Calculated properties

compound & space group & case & method & remark & electron band mass [m_0] \\
\hline
C₆Br₄O₆Ru₂ & C2/m & +1.2% [100]/[010] shear strain & HSE06+D3 & doubtful & 3.36 \\